Simulation summary

Task: estimate the r2SCAN result for thortveitite-type calcium pyroarsenate.
Answer: mean atomic volume 14.4 Å^3/atom

Q: What does PBEsol give for ZnHg₂Se₂Te (space group P1, no. 1)?
A: The mean atomic volume is 28.4 Å^3/atom.

Q: What does PET-OMAD-S (machine-learned potential) give for ordered Hg₀.₂₅Zn₀.₇₅S (space group P3m1, no. 156)?
A: The mean atomic volume is 20.6 Å^3/atom.

Task: estimate the r2SCAN result for ordered CaPdSn₀.₅Ge₁.₅ (space group Cm, no. 8).
Answer: mean atomic volume 20.2 Å^3/atom